Calculated properties

Formula; System; Method; Remark; Ferroelectric switching energy barrier [meV per formula unit]; ΔE(reversed − initial), same dopant site occupancy [meV per formula unit]; Spontaneous polarization Ps (half the switched charge along c) [μC cm⁻²]
polar o-HfO2 with 6.25% of the cations replaced by Y and 1.56% of the O sites left vacant as compensation; film orientation (111), biaxial strain +2%, one Hf30Y2O63 SQS, switching path: uniform, via Pbcm, oxygen through the cation planes; r2SCAN meta-GGA; not checked against measurements; 186.4; -2.2; 72.1
polar orthorhombic (Pca21) Hf0.5Zr0.5O2 with Ba on 3.12% of the cation sites and compensating vacancies on 1.56% of the O sites; (001) film at -2% biaxial strain, one quasi-random Zr16Hf15BaO63 cell, uniform polarization reversal with oxygen crossing the cation planes, through Pbcm; r2SCAN+rVV10; not checked against measurements; 124.4; 0.6; 62.1